First-principles data

Task: estimate the r2SCAN result for WO2 [P42/mnm] (at the lattice parameters of PbO2).
Answer: electronic DOS in a window of about ±0.2 eV centered on the Fermi energy 1.117 states/eV per atom

Task: estimate the rev-vdW-DF2 result for NiMnCl2I2 [Cm] (ε_[001] = +0.8%, uniaxial).
Answer: unit cell dimension a 12.56 Å, b lattice parameter 3.795 Å, lattice parameter c 6.605 Å, theoretical density 4.700 g/cm3, average nearest-neighbor distance 2.568 Å and shortest Mn–neighbor distance in the first coordination shell 2.505 Å

Task: estimate the LAK result for Sr2RuBiO6 [Fm-3m] (remark: not the ground state).
Answer: average volume per atom 15.0 Å³/atom

Task: estimate the PET-OMat-S (machine-learned potential) result for WHfCN [R3m].
Answer: lowest optical phonon frequency at Γ (imaginary shown as negative) 112.4 1/cm

Q: What does PBE give for Cd2HgS3 [P3m1] (+2% biaxial strain in the (0001) plane)?
A: The unit cell dimension a is 4.297 Å, the lattice parameter c is 10.13 Å, the theoretical density is 5.345 g/cm3, the average nearest-neighbor distance is 2.586 Å, the shortest Cd–neighbor distance in the first coordination shell is 2.577 Å and the longest Cd bond length in the first coordination shell is 2.600 Å.

Task: estimate the PBE+D3(BJ) result for Rb5AgTe3 [P-62m] (remark: doubtful).
Answer: directional harmonic mean hole mass ⟨1/m_h*⟩⁻¹ 3.013 mₑ

Task: estimate the PET-MAD-S 1.6 (machine-learned potential) result for MoWTaP3 [Amm2].
Answer: average volume per atom 14.9 Å³/atom

Task: estimate the r2SCANh result for quartz-type GaPO4 ([1-100]–[0001] shear strain: +3%) (remark: doubtful: it includes the strain energy of another functional's geometry).
Answer: total energy per atom referenced to zero strain 1.538 meV/atom

Q: What does PBEsol give for BiHfLaKO6 [F-43m]?
A: The average volume per atom is 14.8 Å³/atom.

Q: What does PBE give for Bi2Cu4Na [R-3m]?
A: The electronic DOS in a window of about ±0.2 eV centered on the Fermi energy is 0.366 states/eV per atom.

Q: What does PBEsol give for GeSi6C7 [R3m] (+1% uniaxial strain along [11-20], other dimensions held)?
A: The calculated minimum direct energy gap is 2.985 eV.

Task: estimate the PBE result for MgZrN2 [R-3m].
Answer: calculated minimum direct energy gap 2.076 eV

Task: estimate the HSE06@PBE result for GeSiO4 [Cmmm] (+1.6% strain along the [100] axis, no transverse cell relaxation).
Answer: calculated energy band gap 4.87 eV

Task: estimate the GW (G0W0@PBE) result for Ga2AlBN4 [P3m1] (at 8 GPa).
Answer: calculated energy band gap 4.71 eV

Q: What does PBEsol give for Cr2WTaP4 [Amm2] (under an applied pressure of 9 GPa)?
A: The electronic DOS in a window of about ±0.2 eV centered on the Fermi energy is 0.440 states/eV per atom.

Task: estimate the PET-OMAD-S (machine-learned potential) result for LiRh2La2 [P4/mbm].
Answer: lowest optical phonon frequency at Γ (imaginary shown as negative) 25.05 1/cm

Q: What does HSE06@PBE give for low kalsilite (AlKSiO4)?
A: The calculated energy band gap is 6.19 eV.

Q: What does LDA give for PtSnS4 [C2/m] (remark: doubtful: the gap is so narrow that the bands may be inverted)?
A: The m_e* is 0.36 mₑ.

Q: What does PBE give for Sn3As4 [Fd-3m] (remark: doubtful)?
A: The electronic DOS in a window of about ±0.4 eV centered on the Fermi energy is 0.520 states/eV per atom.

Q: What does HSE06 give for Hf2ZrTiO8 [Cm]?
A: The calculated minimum direct energy gap is 3.665 eV.

Q: What does PET-OMAD-S (machine-learned potential) give for Al2Ti4CN [P-3m1]?
A: The average volume per atom is 13.2 Å³/atom.

Q: What does LAK give for FeSe [Cmme] ((001) in-plane biaxial strain of +2.4%)?
A: The maximum spin magnetic moment on a single atom is 2.940 Bohr magnetons.

Q: What does vdW-DF-cx give for VTa3O10 [Pm]?
A: The calculated minimum direct energy gap is 1.639 eV.

Task: estimate the PBE+U result for MnCsP3O9 [P-6c2].
Answer: unit cell dimension a 7.012 Å and lattice parameter c 10.31 Å

Q: What does PBEsol give for a free-standing 2D crystal of ZnSnSe2?
A: The m_e* is 0.41 mₑ.

Q: What does PET-MAD-S 1.6 (machine-learned potential) give for CoVB2 [I-4m2]?
A: The average volume per atom is 8.3 Å³/atom.

Task: estimate the LDA result for GeY2S4 [I-4m2].
Answer: average volume per atom 22.1 Å³/atom

Task: estimate the LDA result for gamma-GaSe ((0001) in-plane biaxial strain of -3%).
Answer: total energy per atom referenced to zero strain 17.50 meV/atom and average in-plane stress (tensile positive) -4.150 GPa

Q: What does r2SCAN give for GeZnTe2 [R-3m]?
A: The calculated energy band gap is 0.00 eV.

Q: What does PBE+D3(BJ)+SOC give for a free-standing 2D crystal of InS (ε_xx = +2.4%, other strain components zero, x ∥ shortest lattice vector)?
A: The calculated energy band gap is 1.74 eV.

Task: estimate the RPBE result for a free-standing 2D crystal of NiRuCl6.
Answer: E_vac − E_VBM 6.18 eV

Q: What does PBEsol give for BiGaFe3Y [P-6m2] (ε_[1-100] = -1.5%, uniaxial)?
A: The strain averaged over the two transverse directions is 0.362 %.